First-principles data

Formula	Symmetry	Theory	Remark	ΔH_mix relative to SiO2 (P6222) and GeO2 (P6222) [meV atom⁻¹]
GeO6Si2	C222, no. 21	GGA-PBE	doubtful: it includes the strain energy of another functional's geometry	6.697